Within r²SCAN, CrAs₂O₇ (P1̄) (element: Li) is found to have an average Li binding energy at interstitial sites of 4.33 eV/atom, a V_avg for Li intercalation of 4.33 V, a volume increase of the Li-filled structure relative to the unfilled host of 0.4 %, a lithium atoms accommodated per host formula unit of 0.5 and a ΔE vs. competing phases (Li-filled host) of 16 meV/atom.

CoF₄ (P1̄) (element: Li) was studied in r2SCAN+U, where its average Li binding energy at interstitial sites equals 7.20 eV/atom, its V_avg for Li intercalation equals 7.20 V, its volume increase of the Li-filled structure relative to the unfilled host equals 5.6 %, its ΔE vs. competing phases (Li-filled host) equals 24 meV/atom and its average Li intercalation voltage equals 7.20 V.